Calculated properties

* AgBaI2Br [#5]: HSE06 (remark: doubtful: it includes the strain energy of another functional's geometry) ΔE_mix vs. C2/m BaAgI3 and C2/m BaAgBr3 10.72 meV per atom